crystal, symmetry, functional, remark, E_f [eV per atom]
orthorhombic GeIn₂S, Pmn2₁, DFT (r2SCAN), -, -0.3
hexagonal Bi₂Hf₆Sn, P6̄2c, hybrid DFT (HSE06), doubtful: it includes the strain energy of another functional's geometry, -0.2
orthorhombic Mg₂NiO₄, Imma, DFT (r2SCAN), -, -2.1
AgCu2Sb4, R-3m, PET-OMat-S (machine-learned potential), -, 0.1
trigonal Al₆Eu₂Ge₆Y, P3̄1m, DFT (r2SCAN), doubtful: it includes the strain energy of another functional's geometry, -0.5
rhombohedral Cl₆LiNaSn₂, R3, DFT-PBEsol, -, -1.4
orthorhombic Se₄Sn₃, Pbam, MACE-MPA-0 (machine-learned potential), doubtful: it relaxed to a cell whose proportions differ from the given one's by over 8%, -0.4
U2CoC2, I4/mmm, hybrid DFT (HSE06), -, -0.2
monoclinic Pd₃Se₄, C2/m, r²SCAN+rVV10, doubtful: it includes the strain energy of another functional's geometry, -0.3
V5Al4, I4/mmm, DFT-PBEsol, -, -0.2
trigonal Co₂Ni₇, P3̄1m, PET-OMat-S (machine-learned potential), -, 0.0
orthorhombic NiOS₂Sr, Cmcm, r²SCAN+rVV10, -, -1.4
tetragonal CuPt₈, I4/mmm, r²SCAN+SOC, -, 0.0
tetragonal Pb₂S₃Zn, I4/mmm, DFT (LDA), doubtful: it includes the strain energy of another functional's geometry, -0.5
trigonal C₂CrN₂W₃, P3m1, rSCAN, doubtful: it includes the strain energy of another functional's geometry, -0.2
tetragonal C₂Cr₂Mo₃N₃, I4mm, DFT (r2SCAN), doubtful, -0.3
tetragonal Fe₄MnNi₂PdPt₄, P4mm, PET-OMat-S (machine-learned potential), -, -0.2
tetragonal AsCoCu, P4/nmm, DFT (r2SCAN), -, -0.1
monoclinic Al₂AsGaInSb₃, Pm, DFT (r2SCAN), -, -0.3
BaMnZnF6, P312, hybrid DFT (HSE06), -, -3.2
LiIr2NaO6, R3, MACE-MPA-0 (machine-learned potential), -, -1.2
Lu2Cu2S5, P42/m, hybrid DFT (HSE06), -, -1.1
rhombohedral ErNaTe₂, R3̄m, MACE-MPA-0 (machine-learned potential), -, -1.3
C2H6Cl2SSe, P21, mBEEF, doubtful: it includes the strain energy of another functional's geometry, -0.3